DFT results

At the B2GP-PLYP-D3(BJ)//ωB97X-D3(BJ) level, the gas-phase dissociation Zn(iBu) → Zn + iBu (remark: not checked against measurements) shows a dissociation energy at 0 K of 0.53 eV.

At the RPBE-D3//r2SCAN+rVV10 level, MoF6 on an a-InGaZnO4 surface with an OH density of 6.9 nm⁻² (coverage 0.86 per nm², intact) (remark: not checked against measurements; one small patch, and a learned potential made the glass; the surface is metastable, as it has a lower form; at best metastable, as a reacted form is lower in r2SCAN+rVV10; a bond of the surface opens) shows an adsorbate binding energy E_b (more negative = stronger binding) of -1.56 eV.

At the transition-state theory on ωB97M-V//r2SCAN+rVV10 level, tricarbonyl(trimethylenemethane)ruthenium adsorbed on a full inhibitor layer of butanal (bound by butanal + H* → C4H9O*; 3.0 per nm²), less one molecule per cell, on hydroxylated m-ZrO2(-111) with 4.5 bridging OH/nm² (1.33 nm² cell, gas at 10 Pa) (remark: not checked against measurements; with estimated vibrations) shows a log10 of the equilibrium fractional coverage of the molecular (non-dissociated) precursor state at 250 °C, ignoring its reactions of -4.3.

According to r2SCAN-D4/SMD//B3LYP-D4 with no outer waters, the aqueous conversion of [Co(C3H4N2)(OH)(H2O)4]⁺ (octahedral, quartet, ligand bound by 1 ring N, protonated at ring N) to [Co(C3H4N2)(OH)(H2O)2]⁺ (tetrahedral, quartet, ligand bound by 1 ring N, protonated at ring N) (balanced by liquid water; ligand, in any protonation state: imidazole) (remark: not checked against measurements) has a standard free energy change ΔG° at 25 °C of 0.8 kJ/mol.

At the DFT (r2SCAN) level, V_O defect in amorphous In-Ga-Zn oxide, In/Ga/Zn = 3/2/1 (174-atom sample no. 7) (remark: a learned potential made the glass; not checked against measurements) shows a percolation barrier for migration, referenced to the deepest site, charge +2 of 1.07 eV.

At the rev-vdW-DF2//r2SCAN+rVV10 level, the reaction O-[C5H13O2Si]* + HfI4 → O-HfI3* + [C5H13O2Si]I at a full inhibitor layer of trimethoxy(propyl)silane (bound by Si(nPr)(OMe)3 + H* → SiC5H13O2* + CH4O; 2.8 per nm²) on amorphous SiO2 with 4.1 OH per 100 Å² of surface (1.45 nm² cell) (remark: not checked against measurements; one patch of a glass that a learned potential made; the separated products may be too high; the slab has a lower form) shows an overall reaction energy, separated reactants to separated products of 0.05 eV.

According to transition-state theory on rev-vdW-DF2//r2SCAN+rVV10, the reaction O-H* + HfCp(NMe2)3 → O-Hf(C5H5)(NMe2)2* + HNMe2 (HfCp(NMe2)3 = (cyclopentadienyl)tris(dimethylamido)hafnium) at a full inhibitor layer of benzenethiol (bound by PhSH + OH* → C6H5S* + H2O; 4.2 per nm²), less one molecule per cell, on amorphous HfO2 with 6.7 OH per 100 Å² of surface (1.19 nm² cell, gas at 10 Pa) (remark: not checked against measurements; a surface atom is drawn up, over an unknown barrier; from a constrained structure, not a true saddle; one patch of a glass that a learned potential made; the true top may be higher; with estimated vibrations) has an Arrhenius parameter E_a for the rate constant from the adsorbed state at 250 °C of 0.97 eV, a log10 of the rate constant from the adsorbed state in s⁻¹ at 250 °C of -1.3, a decadic logarithm of the reverse reaction rate constant, k in s⁻¹, at 250 °C of 7.8 and a log10 of the probability of reaction per gas-surface collision at 250 °C of -14.1.

At the rev-vdW-DF2 level, an ordered monolayer of the thiol C11H22S (R-SH → RS* + ½ H2, R = undec-10-enyl) on bare Cu(111) (5.21 molecules per nm², 2 per cell) (remark: this kind of calculation missed its lab check; without the metal adatoms that real thiolates bind; such tilts were far too large) shows an avg. tail tilt vs. surface normal of 32 deg.

According to r2SCAN ΔSCF, an oxygen vacancy neighboring a chlorine-on-oxygen substitution in cuprite Cu2O (charge +1, atom: Cu with 1 Cl at 2.28 Å and 3 Cu at 2.38 to 2.39 Å, 1.2 Å from the defect) (remark: such values missed their lab check, which had only other elements) has a Cu 2p core-level binding energy shift from the defect-free crystal of 0.85 eV, an initial-state Cu 2p binding-energy shift with respect to the pristine crystal of 0.54 eV and a screening contribution to the Cu 2p binding-energy shift with respect to the pristine crystal of 0.31 eV.

At the harmonic transition-state theory on RPBE//rev-vdW-DF2 level, the Langmuir–Hinshelwood reaction between Mo(NH2)Cl* and H* giving Mo(NH2)* and HCl* on Mo/N-terminated beta-Mo2N(001) (remark: the program warned about an electronic state; the saddle is only one stage's, and another may be higher; DFT didn't follow the whole path) shows a log10 of the forward rate constant in s⁻¹ at 200 °C, per site at unit coverages of -17.2, a log10 of the forward rate constant in s⁻¹ at 300 °C, per site at unit coverages of -11.7 and a log10 of the forward rate constant in s⁻¹ at 400 °C, per site at unit coverages of -7.9.

According to scalar-relativistic r2SCAN, the lanthanum–lutetium neutral-atom pair in isolation (lowest electronic state found, relative to the separate atoms) (remark: not checked against measurements) has an interaction energy at a separation of 0.4 Å of 8491.6 eV, an interaction energy at a separation of 0.45 Å of 5838.8 eV, an interaction energy at a separation of 0.5 Å of 4150.3 eV, an interaction energy at a separation of 0.6 Å of 2247.9 eV, an interaction energy at a separation of 0.7 Å of 1272.3 eV and an interaction energy at a separation of 0.8 Å of 750.3 eV.

According to scalar-relativistic MP2, the sulfur–calcium neutral-atom pair in isolation (lowest electronic state found, head-on collision, by centre-of-mass energy) (remark: not checked against measurements; less sure, as one determinant describes the pair poorly) has a distance of closest approach r_0 at E = 30 eV of 1.234 Å.

At the scalar-relativistic PBE0 level, an isolated neutral F–F atom pair (lowest electronic state found, relative to the separate atoms) (remark: not checked against measurements) shows an interaction energy at a separation of 0.07 Å of 10526.0 eV, an interaction energy at a separation of 0.1 Å of 6251.6 eV, an interaction energy at a separation of 0.125 Å of 4378.1 eV, an interaction energy at a separation of 0.15 Å of 3215.8 eV, an interaction energy at a separation of 0.2 Å of 1932.6 eV and an interaction energy at a separation of 0.25 Å of 1265.9 eV.

According to optB86b-vdW on r2SCAN geometries, ruthenium in an interstitial position in NbN (P-6m2, #187) (remark: not checked against measurements) has a heat of solution of Ru from bulk ruthenium of 10.33 eV.

At the r2SCAN+rVV10//rev-vdW-DF2 level, *NH2 → *NH + *H over Rh(211) (remark: not checked against measurements; the slab's lower magnetic state isn't used) shows a reaction energy at infinite separation of the adsorbed species of 0.14 eV.

At the DFT (LDA) level, polar orthorhombic (Pca21) ZrO2 with Si on 12.5% of the cation sites, with the dopants filling adjacent cation planes in turn, normal to the polar phase's a axis (stress-free, Zr28Si4O64 cell) (remark: not checked against measurements) shows a B_VRH of 221 GPa and a Hill average of the shear modulus, μ_H of 92 GPa.

At the r2SCAN-D4//ωB97X-D3(BJ) level, the gas-phase reaction e + SiFBrI2 → SiFBrI + I⁺ + 2e (remark: not checked against measurements) shows a thermochemical onset at 0 K of 13.31 eV.

At the DFT (PBEsol) level, Sb on As's site in zinc-blende InAs (F-43m) (neutral) shows a distance between Sb and its 4 nearest In neighbours of 2.78 Å.

At the r2SCAN+rVV10 on rescaled rev-vdW-DF2 geometries level, the Si-terminated C54-TiSi2(111) surface with one Si atom at 0.6 Å depth replaced by I (axes a < b < c, I relaxes off the site) (remark: the same calculation in rev-vdW-DF2 missed its lab check on pure metals; the clean surface is partly reconstructed) shows a substitutional formation energy E_f (μ_I from gaseous HI minus 1/2 H2, μ_Si from bulk solid Si) of -0.85 eV and an energy of segregation from the corresponding site 4.4 Å deep to this site (negative if favorable) of -3.65 eV.

At the LC-ωPBE level, a Si dangling bond (backed by two Si and one O) near the interface of La-doped HfO2/SiO2 on Si(001) (0.4 Å into the Si from interface 4, the lower (001) face of Si against SiO2, total charge 0, reaction: Si• + H2 → Si-H + H) (remark: one path at one site in one model; the released atom ends up bonded, not free; the same calculation in HSE06 missed its lab check) shows an initial-state energy relative to the isolated neutral dangling bond and gas-phase H2 of 0.02 eV, an apparent reaction barrier measured from the isolated neutral dangling bond and gaseous H2 of 1.05 eV, a relative energy of the final state (zero: separated neutral dangling bond and H2 gas molecule) of -0.70 eV and a reaction energy from isolated reactants to isolated products of 0.77 eV.

According to RPBE//rev-vdW-DF2, Ir(CH2CHCH2)(CH2CHCH)/Ir(211) (remark: the same calculation in rev-vdW-DF2 missed its lab check) has a formation energy referenced to solid Ir and gas-phase CH4 and H2 of 5.64 eV.

According to transition-state theory on rev-vdW-DF2//r2SCAN+rVV10, the reaction [C4H7O2]* + HfCp(NMe2)3 → NMe2* + [C4H7O2]Hf(C5H5)(NMe2)2* (HfCp(NMe2)3 = (cyclopentadienyl)tris(dimethylamido)hafnium) at a full inhibitor layer of butanoic acid (bound by nPrCOOH → C4H7O2* + ½ H2; 6.3 per nm²), less one molecule per cell, on Ru(0001) (clean surface) (1.57 nm² cell, gas at 10 Pa) (remark: not checked against measurements; a structure isn't fully relaxed; a surface atom is drawn up, over an unknown barrier; from a constrained structure, not a true saddle; its electronic state is in doubt; the final products' energy is unknown; with estimated vibrations) has a log10 of the net turnover frequency in s⁻¹ at 150 °C, neglecting competing reactions of -83.0, a log10 of the net turnover frequency in s⁻¹ at 250 °C, neglecting competing reactions of -68.5 and a log10 of the net turnover frequency in s⁻¹ at 350 °C, neglecting competing reactions of -58.6.

According to RPBE//rev-vdW-DF2, the reaction SiI3OH* → SiI3* + OH* on Si-terminated Mo3Si(110) (remark: DFT didn't follow the whole path) has an energy barrier for the surface reaction from the adsorbed initial state of 1.35 eV and an E_TS relative to the gas-phase reactant of 0.60 eV.

According to rev-vdW-DF2, Al(CH3)Cl(ads) on RuAl(100) with Al termination (remark: this method missed its lab check) has a formation energy referenced to solid Al and gas-phase CH4, HCl and H2 of -1.31 eV.